* W on Si's site near the interface of Si4O5N2 on Si(001), 1.4 Å into the amorphous Si4O5N2 from interface 2, at a site bonded to 1 N + 3 O: HSE (remark: one site in one model; this method missed its lab check) Fermi contact coupling of 183W at the atom carrying the most spin, charge state +1 309.4 MHz